MACE-MPA-0+D3(BJ) (machine-learned potential) run on orthorhombic In₂Al₂NP₃ [#38], biaxially strained by -3% in the (001) plane finished: strain energy = 9.714 meV per atom, average of the two in-plane principal stresses (tension taken as positive) = -2.655 GPa
DFT-r2SCAN run on BCT-zinc(II) oxide, +2.4% uniaxial strain parallel to [001] finished: strain energy = 2.560 meV per atom, σ (uniaxial, tension positive) = 2.552 GPa
DFT-r2SCAN run on orthorhombic Mg₂CdSe₂Te [#36], -1% uniaxial strain parallel to [100] finished: strain energy = 0.400 meV per atom, σ (uniaxial, tension positive) = -0.442 GPa
DFT-HSE06 run on Ga5PAsSb3 [R3m], -0.8% biaxial strain in the (10-10) plane finished: strain energy = 1.485 meV per atom, average of the two in-plane principal stresses (tension taken as positive) = -1.146 GPa
MACE-MPA-0 (machine-learned potential) run on rhombohedral Li₂TaBiO₆ [#146], biaxially strained by +1.5% in the (0001) plane finished: strain energy = 2.979 meV per atom, average of the two in-plane principal stresses (tension taken as positive) = 2.701 GPa
r2SCAN+rVV10 run on Ag2ZrCl6 [R-3], +2% biaxial strain in the (0001) plane, other dimensions held finished: strain energy = 2.937 meV per atom, average of the two in-plane principal stresses (tension taken as positive) = 0.898 GPa
GFN1-xTB (tight binding) run on cubic nickel disilicide (NiSi₂) [#225], biaxially strained by -2.25% in the (110) plane finished: strain energy = 3.719 meV per atom, average of the two in-plane principal stresses (tension taken as positive) = -1.407 GPa
DFT-PBEsol run on rhombohedral InGa₄P₂As₃ [#160], biaxially strained by +1.2% in the (0001) plane finished: strain energy = 3.140 meV per atom, average of the two in-plane principal stresses (tension taken as positive) = 1.812 GPa